r2SCAN+rVV10 gives HfH2 (101) on an Ag2O3 (010) substrate a shortest distance across the interface of 1.87 Å and an interface dipole of -2.53 eV. r2SCAN+rVV10 gives Au (110) on a Cs2PtCl6 (110) substrate (remark: this method failed a lab check: work of separation) an ideal work of separation (W_sep) of 0.411 J/m². r2SCAN+rVV10 predicts that PbSe (110) on a cubic LaAlO3 (110) substrate has an ideal work of separation (W_sep) of 0.585 J/m², a shortest distance across the interface of 2.43 Å and an interface dipole of -0.180 eV. r2SCAN+rVV10 predicts that Cu (111) on a Xe (111) substrate has a shortest distance across the interface of 3.47 Å and an interface dipole of 0.798 eV. r2SCAN+rVV10 gives Ti (0001) on a hexagonal Si3N4 (10-10) substrate a shortest distance across the interface of 2.16 Å and an interface dipole of -0.416 eV. r2SCAN+rVV10 predicts that P63/mmc Mo2GaC(0001) on Ibam SiS2(100), fit 2 has a shortest distance across the interface of 2.35 Å and an interface dipole of -0.727 eV. r2SCAN+rVV10 with HSE06 band edges predicts that AlInAs2 (112) [zincblende (110)] on top of rhombohedral MoS2 (0001) has a valence band discontinuity ΔEv (positive if higher in AlInAs2) of 0.290 eV and a conduction band discontinuity ΔEc (positive if higher in AlInAs2) of 0.277 eV. r2SCAN gives GaN covered by a-Al0.7Dy0.3O1.5 (remark: a learned potential made the glass) an insulator mass density ρ of 4.76 g/cm3 and a gate dielectric optical permittivity ε_opt of 3.00. r2SCAN+rVV10 predicts that F-43m ThNiSn(110) on Fm-3m SnTe(110) has an ideal work of separation (W_sep) of 1.99 J/m², a shortest distance across the interface of 2.71 Å and an interface dipole of -1.24 eV. r2SCAN+rVV10 with HSE06 band edges gives Si (100) on top of PtS (110), lattice match 2 a valence band discontinuity ΔEv (positive if higher in Si) of 0.387 eV and a conduction band discontinuity ΔEc (positive if higher in Si) of -0.0637 eV. r2SCAN+rVV10 gives AgScO2 (01-12) on a MgI2 (01-11) substrate, lattice match 3 an ideal work of separation (W_sep) of 0.492 J/m², a shortest distance across the interface of 1.97 Å and an interface dipole of -0.819 eV. r2SCAN+rVV10 with HSE06 band edges predicts that KBiS2 (10-14) with a VNi3 (101) overlayer (remark: this method failed a lab check: a barrier's change between two metals on one substrate) has an electron injection barrier of -0.758 eV and a hole injection barrier of 2.45 eV. r2SCAN+rVV10 predicts that HfSiS (001) on a Cu (100) substrate has an ideal work of separation (W_sep) of 1.48 J/m², a shortest distance across the interface of 2.35 Å and a contact potential difference of 0.113 eV. r2SCAN+rVV10 with HSE06 band edges predicts that a vertical MgCl2/WS2 heterostructure of monolayers (remark: this method failed a lab check: barrier for holes) has a valence band discontinuity ΔEv (positive if higher in WS2) of 3.35 eV. r2SCAN+rVV10 gives CoS2 (100) on a Na3AgO2 (001) substrate (remark: this method failed a lab check: work of separation) an ideal work of separation (W_sep) of 0.453 J/m². r2SCAN+rVV10 with HSE06 band edges predicts that Na2Te (111) on top of Cr2O3 (0001) has a valence band discontinuity ΔEv (positive if higher in Na2Te) of 1.07 eV and a conduction band discontinuity ΔEc (positive if higher in Na2Te) of -0.758 eV. r2SCAN+rVV10 with HSE06 band edges gives P63/mmc Re(0001) on R-3m RbLaO2(0001) (remark: this method failed a lab check: a barrier's change between two metals on one substrate) an electron injection barrier of 4.05 eV and a hole injection barrier of 0.700 eV. r2SCAN+rVV10 gives Pm-3n Nb3Sn(100) on P43212 ZnP2(001) a shortest distance across the interface of 2.51 Å and an interface dipole of -0.728 eV. r2SCAN+rVV10 predicts that In (101) on a bcc W (111) substrate has an ideal work of separation (W_sep) of 3.15 J/m², a shortest distance across the interface of 2.83 Å and a contact potential difference of -0.307 eV. r2SCAN+rVV10 gives YMg (100) on a BaO (100) substrate a shortest distance across the interface of 2.17 Å and an interface dipole of 2.14 eV. a dielectric-dependent hybrid with spin–orbit coupling predicts that the β-Al1.25Ga0.75O3/β-Ga2O3 interface on β-AlGaO3(−201) has a conduction band discontinuity ΔEc (positive if higher in β-Ga2O3) of -1.08 eV, a theoretical band gap of β-Al1.25Ga0.75O3 of 6.65 eV and a theoretical band gap of β-Ga2O3 of 5.24 eV. r2SCAN+rVV10 predicts that cubic ZnS (110) on a SiSe2 (110) substrate has an ideal work of separation (W_sep) of 0.269 J/m², a shortest distance across the interface of 2.78 Å and an interface dipole of 0.556 eV. r2SCAN+rVV10 gives BP (100) on a BaS (100) substrate an ideal work of separation (W_sep) of 1.63 J/m², a shortest distance across the interface of 1.86 Å and an interface dipole of 2.55 eV. a dielectric-dependent hybrid with spin–orbit coupling predicts that the Sr0.5Pb0.5GeO3/LaAlO3 interface on Sr0.5Pb0.5GeO3(001) has a valence band discontinuity ΔEv (positive if higher in Sr0.5Pb0.5GeO3) of 0.775 eV, a theoretical band gap of Sr0.5Pb0.5GeO3 of 1.28 eV and a theoretical band gap of LaAlO3 of 5.58 eV. an estimate of the branch point (r2SCAN) predicts that CaBe2As2 (P-3m1) has a charge neutrality level (CNL) measured from the top of the valence band of -0.02 eV. r2SCAN+rVV10 with HSE06 band edges predicts that Cd(0001) on Al2O3(0001) (corundum structure) has an electron injection barrier of 4.72 eV. HSE06 gives Y2TiSnO7 (Imma) a theoretical energy band gap of 4.62 eV. r2SCAN+rVV10 with HSE06 band edges gives CuAlSe2 (101) with a CoSn2 (100) overlayer (remark: this method failed a lab check: a barrier's change between two metals on one substrate) an electron injection barrier of 1.13 eV and a hole injection barrier of 1.18 eV. r2SCAN+rVV10 with HSE06 band edges gives SrS2 (100) on top of YTaO4 (11-1) a valence band discontinuity ΔEv (positive if higher in SrS2) of 3.48 eV and a conduction band discontinuity ΔEc (positive if higher in SrS2) of 0.219 eV. r2SCAN+rVV10 with HSE06 band edges predicts that the 1L-MoSe2/CoSi2 (111) interface (remark: this method failed a lab check: a barrier's change between two contacts, against spectra) has an electron injection barrier of 1.17 eV and a hole injection barrier of 0.633 eV. r2SCAN+rVV10 predicts that Au (111) on a GdAlO3 (100) substrate, lattice match 3 (remark: this method failed a lab check: work of separation) has an ideal work of separation (W_sep) of 1.04 J/m². r2SCAN+rVV10 with HSE06 band edges predicts that AlGa3N4 (010) [wurtzite (11-20)] on top of RuSb2 (010) has a valence band discontinuity ΔEv (positive if higher in AlGa3N4) of -1.62 eV and a conduction band discontinuity ΔEc (positive if higher in AlGa3N4) of 1.59 eV.